We ran HSE06 on monoclinic LiFeSe2 (space group Cm, monoclinic) and found that its calculated min. direct gap is 1.77 eV.
We ran HSEsol on CsBe(SO4)F (space group P213) and found that its calculated min. direct gap is 8.28 eV, its crystal density is 3.48 g/cm³ and its signed distance to the hull of all other phases (positive above) is -37 meV per atom.
When monoclinic nickel thiocyanate (Ni(SCN)2) (space group C2/m, monoclinic) is calculated with HSE06, the calculated min. direct gap is 3.18 eV.
When Cd3IrO6 (space group P-31c) is calculated with HSE06, the calculated min. direct gap is 1.58 eV.
We ran HSE06 on monoclinic Rb5K4Pt2C4I5 (space group C2/m, monoclinic) and found that its calculated min. direct gap is 1.73 eV.
When tetragonal silver gallium sulfide is calculated with r²SCANh, the calculated min. direct gap is 2.26 eV, the calculated E_g (with SOC) is 2.25 eV, the crystal density is 4.67 g/cm³ and the signed distance to the hull of all other phases (positive above) is -77 meV per atom. As measured, it has a band gap of 2.62 eV (298 K), a band gap of 2.75 eV (chalcopyrite) and a density of 4.7 g/cm³.
When triclinic Mo2Se5 (space group P1, triclinic) is calculated with r²SCAN+rVV10, the calculated min. direct gap is 1.32 eV.
When monoclinic vanadyl phosphate (VPO5) (space group P2_1/m, monoclinic) (non-spin-polarized) is calculated with r2SCAN, the calculated min. direct gap is 1.52 eV.
When rhombohedral CoAl3O6 (space group R32, rhombohedral) (non-spin-polarized) is calculated with r2SCAN, the calculated min. direct gap is 2.08 eV.
We ran HSE06 on monoclinic Al3O4(OH) (space group C2, monoclinic) and found that its calculated min. direct gap is 8.01 eV.
When LiMnP (space group Pnma) is calculated with HSE06, the calculated min. direct gap is 1.64 eV.
When triclinic rubidium niobate (RbNbO3) (space group P-1, triclinic) is calculated with HSE06, the calculated min. direct gap is 5.07 eV.